First-principles data

| Crystal | Space group | System | Theory | Remark | Result |
|---|---|---|---|---|---|
| InSe (indium monoselenide) | Pnnm | (010)-oriented surface, Se termination above In | r²SCAN+rVV10 | - | Se surface-atom displacement along the outward normal, referenced to the slab center 0.55 Å |
| Ag2In2Te3S | C2 | S vacancy | r²SCAN+rVV10 with HSE06 band edges | - | (0/−) CTL above the VBM 1.01 eV; (0/−) CTL below the CBM 0.05 eV |
| Sr2ZnN2 | I4/mmm | La on Sr's site, in the growth that favours it most | r²SCAN with HSE06 band edges | further charges may be stable | defect formation energy at the valence band maximum (q = +1) -1.06 eV |
| Zn8TeSe7 | F-43m | Te-on-Zn antisite defect (Te_Zn), 16e site at (0.62, 0.62, 0.62), most favorable growth conditions for the defect | r²SCAN with HSE06 band edges | further charges may be stable | defect formation energy E^f for a mid-gap Fermi level 2.29 eV |
| YAlF6 | Fm-3m | O-for-F substitution (O_F) | r²SCAN with HSE06 band edges | - | ZPL (e⁻ capture at q = 0) 4.79 eV; structural relaxation energy after a defect of charge 0 captures an electron 1.94 eV; average phonon energy for electron capture in charge state 0 56 meV; Huang–Rhys factor S (lower bound, electron capture, q = 0) 34.6; classical barrier for nonradiative electron capture in the 0 charge state 1.05 eV; PL peak position for radiative electron capture by the 0 charge state 2.85 eV |
| chalcopyrite silver indium selenide | - | (110)-oriented surface, AgInSe2 termination above AgInSe2 | r²SCAN+rVV10 | - | surface formation energy 0.5 J/m2 |
| CuMgVO4 | Cmcm | - | r²SCAN | - | nearest-neighbour bond length d(V–O) 1.70 Å; nearest-neighbour bond length d(Cu–O) 1.93 Å; nearest-neighbour bond length d(Mg–O) 2.09 Å |
| corundum-type Mg4Ta2O9 | P-3c1 | Mg monovacancy (V_Mg), Wyckoff 4d, x = 1/3, y = 2/3, z = 0.02 | r²SCAN with HSE06 band edges | - | ZPL (e⁻ capture at q = -1) 4.33 eV; structural relaxation energy after a defect of charge -1 captures an electron 1.41 eV; average phonon energy for electron capture in charge state -1 59 meV; Huang–Rhys factor S (lower bound, electron capture, q = -1) 23.8; classical barrier for nonradiative electron capture in the -1 charge state 1.52 eV; PL peak position for radiative electron capture by the -1 charge state 2.92 eV |
| C14 MoBe2 | P6_3/mmc | (10-10)-oriented surface, 2 Be termination above 2 Be and 2 Be | r²SCAN | - | E_vac − EF 4.7 eV |
| monoclinic hafnia | - | N–S complex (N_i–S_O) | HSE06 | S_O–N_i(-1) can rearrange into a lower defect; S_O–N_i can rearrange into a lower defect; a level of S_O–N_i may be missing | metastable (−/2−) CTL above the VBM 3.58 eV; metastable (−/2−) CTL below the CBM 2.11 eV |
| Cu4NiSi2S7 | P1 | (-111) surface, ending in S over Cu and S, from the bulk band edges | r²SCAN | - | electron affinity 5.5 eV |
| 4H-SiC | P63mc | Ba on C's site, site 2b at 1/3 2/3 0.44 | r²SCAN with HSE06 band edges | further charges may be stable | no. of unpaired electrons for defect charge +3 1; no. of unpaired electrons for defect charge +2 2; no. of unpaired electrons for defect charge 0 2; no. of unpaired electrons for defect charge -1 1; no. of unpaired electrons for defect charge -2 0.00 |
| Si2ON2 | Cmc21 | Ni on Si's site | r²SCAN with HSE06 band edges | further charges may be stable | (2−/3−) CTL above the VBM 6.47 eV; (2−/3−) CTL below the CBM 0.13 eV |
| coesite (silica) | - | B-for-Si substitution (B_Si), Wyckoff position 8f (0.22, 0.41, 0.46), at the chemical potential limit most favorable to the defect | r²SCAN with HSE06 band edges | further charges may be stable | defect formation energy at the valence band maximum (q = 0) 1.82 eV; defect formation energy at the valence band maximum (q = -1) 4.48 eV |
| IrSbTe | P2_13 | N-for-Te substitution (N_Te), at the defect's most favorable μ limit | r²SCAN with HSE06 band edges | further charges may be stable | defect formation energy E^f for a mid-gap Fermi level 4.85 eV |
| Sm3Si2O6Cl5 | C2/m | neutral Si monovacancy (V_Si), Si-rich | r²SCAN | - | ΔM_tot (excluding 4f moments) 0.0 μB |